First-principles data

We ran HISS on the H$_\text{i}$-N$_\text{O}$ complex in beta-Ga$_2$O$_3$ in C2/m, No. 12 (on the O site with 3 Ga neighbours at a mean 1.87 Å, net spin 1 μB at charge +1 and 0 μB at charge 0, in a metastable form at charge 0) (remark: one charge is never the lowest (negative U); such values missed their lab check) and found that its emission bandwidth at 0 K for electron capture by a center of charge +1 is 0.59 eV.

When Ti$_\text{Zr}$ in monoclinic ZrO$_2$ (net spin 1 μB at charge -1 and 2 μB at charge -2) is calculated with r2SCAN meta-GGA (remark: one charge would lose its carrier to a band; the host also self-traps holes; such values missed their lab check), the free-to-bound emission linewidth at 0 K (hole capture in charge state -2) is 0.49 eV.

We ran HSE06 hybrid DFT on Rh$_\text{Hf}$ in ordered Hf$_{0.5}$Zr$_{0.5}$O$_2$ in Pc, No. 7 (net spin 1 μB at charge -2 and 0 μB at charge -3, in a metastable form at charge -2) (remark: the host also self-traps holes; such values missed their lab check) and found that its free-to-bound emission linewidth at 0 K (hole capture in charge state -3) is 0.50 eV.

When the V$_\text{Ga}$-Ge$_\text{Ga}$ complex in hexagonal GaN (net spin 2 μB at charge 0 and 1 μB at charge -1) is calculated with HISS (remark: such values missed their lab check), the emission bandwidth at 0 K for electron capture by a center of charge 0 is 0.45 eV and the free-to-bound emission linewidth at 0 K (hole capture in charge state -1) is 0.43 eV.